When rock salt Al0.67Sc0.33N with Hf on 4.17% of the cation sites and C on 4.17% of the anion sites (stress-free, one quasi-random Al30Sc16Hf2C2N46 cell) is calculated with r2SCAN+rVV10, the effective coordination number (ECN) of Al is 5.8, the mean Al bond length is 2.081 angstrom, the effective coordination number (ECN) of Sc is 5.9, the mean Sc bond length is 2.172 angstrom, the effective coordination number (ECN) of Hf is 5.9 and the mean Hf bond length is 2.159 angstrom.